First-principles data

| formula | system | method | remark | result |
|---|---|---|---|---|
| a free-standing (100) film of 4 cation layers cut from non-polar orthorhombic (Pbcn) HfO2 | indexed on a 4.9 × 5.7 × 5.2 Å cell, bare | r2SCAN+rVV10 | not checked against measurements | γ<sub>surf</sub> (mean of both faces) 2.34 J m-2; total energy relative to the bulk m-phase (P21/c) 1205.6 meV per cation; bulk energy difference ΔE, parent phase minus monoclinic (P21/c) phase 120.4 meV per cation; magnitude of the vacuum-level offset between the two faces 0.00 eV |
| a free-standing (-101) film of 6 cation layers cut from monoclinic (P21/c) ZrO2 | bare | r2SCAN+rVV10 | not checked against measurements | γ<sub>surf</sub> (mean of both faces) 1.60 J m-2; total energy relative to the bulk m-phase (P21/c) 590.1 meV per cation; magnitude of the vacuum-level offset between the two faces 0.00 eV |
| a free-standing (101) film of 6 cation layers cut from rutile (P42/mnm) TiO2 | 2×1 cell, with 2 HCl taken up on each face per 50 Å² cell | r2SCAN+rVV10 | not checked against measurements | γ<sub>surf</sub> (mean of both faces, relative to the crystal and free HCl at 0 K) 0.35 J m-2; mean HCl uptake energy per molecule, relative to the adsorbate-free film (negative if downhill) -1.731 eV |
| a free-standing (100) film of 6 cation layers cut from monoclinic (P21/c) Hf0.5Zr0.5O2 | Hf and Zr in alternate planes, with 1 × (3 O replaced by 2 N) on each face per 27 Å² cell | HSE06 on r2SCAN+rVV10 geometries | not checked against measurements | γ<sub>surf</sub> (mean of both faces, relative to the crystal and free NH3 and H2O at 0 K) 4.38 J m-2; E<sub>rel</sub> w.r.t. bulk monoclinic P21/c, NH<sub>3</sub>(g) and H<sub>2</sub>O(g) at 0 K 1248.9 meV per cation; energy of the substituted film plus released H<sub>2</sub>O minus that of the bare film plus consumed NH<sub>3</sub>, per 3 O replaced by 2 N 4.556 eV; magnitude of the vacuum-level offset between the two faces 0.00 eV; Δ(E<sub>vac</sub> − E<sub>VBM</sub>) relative to the bare film (bulk VBM, mean of the two faces) -2.03 eV |
| free-standing (100) film of 4 cation layers cut from body-centred tetragonal (P42/mnm) AlN | indices based on a 5.3 × 5.3 × 3.1 Å unit cell, bare surfaces | PBEsol on r2SCAN+rVV10 geometries | not checked against measurements | γ<sub>surf</sub> (mean of both faces) 1.69 J m-2; energy referenced to the bulk hexagonal wurtzite (P63mc) crystal 507.1 meV per cation; energy of the crystal that it was cut from relative to the bulk wurtzite (P63mc) phase 76.8 meV per cation; magnitude of the vacuum-level offset between the two faces 0.00 eV |
| free-standing β-Ga<sub>2</sub>O<sub>3</sub> (010) slab (C2/m phase) with 7 cation layers | indices based on a 12.2 × 3.0 × 5.8 Å unit cell, bare surfaces | r2SCAN+rVV10 | not checked against measurements; it may have no barrier to the lower form; only metastable | γ<sub>surf</sub> (mean of both faces) 1.94 J m-2; energy relative to the bulk β (C2/m) phase 597.0 meV per cation; excess energy over the most stable geometry identified for the same slab 31 meV per cation; magnitude of the vacuum-level offset between the two faces 0.19 eV |
| substrate-free film with 5 layers of cations cut parallel to (010) from a theta-phase Al<sub>2</sub>O<sub>3</sub> crystal (C2/m) | indices based on a 11.8 × 2.9 × 5.6 Å unit cell, bare surfaces | one-shot HSE06 on r2SCAN+rVV10 orbitals and geometries | not checked against measurements; it may have no barrier to the lower form; only metastable | γ<sub>surf</sub> (mean of both faces) 2.09 J m-2; energy relative to the bulk α (corundum, R-3c) phase 882.6 meV per cation |
| isolated slab of 6 cation layers cleaved from bulk rutile SnO<sub>2</sub> (P42/mnm) along the (100) plane | 2×1 surface supercell (30 Å²), each surface carrying 2 substitutional NH on O sites | one-shot HSE06 on r2SCAN+rVV10 orbitals and geometries | not checked against measurements | γ<sub>surf</sub> (mean of both faces, relative to the crystal and free NH3 and H2O at 0 K) 1.70 J m-2; energy relative to the bulk rutile (P42/mnm) phase and free NH3 and H2O at 0 K 535.7 meV per cation; energy per O-to-NH exchange on the clean film by reaction with NH<sub>3</sub> and loss of H<sub>2</sub>O (products minus reactants) 0.333 eV |